* Sn4Ni3 (#12): PW91 (remark: doubtful: it includes the strain energy of another functional's geometry) formation energy -0.13 eV/atom; vs observed: formation enthalpy = -168 kJ/mol (298 K)
* Zn4CdMgO6 (#156): DFT-PBE hole mass (harmonic mean over directions) 0.462 m_e
* Bi2SbAsS3Te3, free-standing 2D crystal: DFT-PBE (remark: doubtful) electron affinity 5.22 eV
* willemite-II trisilicon tetranitride (#220), substitutional bismuth on the silicon site (Bi_Si), site fraction 1/12: DFT-PBEsol lattice constant a 6.588 Å, mean distance from the doped site to its 4 nearest neighbours 2.165 Å, change in volume per atom 6.190 %